Calculated properties

cubic Cu2In (space group Fd-3m); LDA; density of states within about 0.2 eV of the Fermi level 0.221 states/eV per atom
orthorhombic WPd2 (space group Immm), +3% isotropic strain within the (001) plane; HSEsol; lowest optical phonon at the zone centre (negative if imaginary) 103.6 cm⁻¹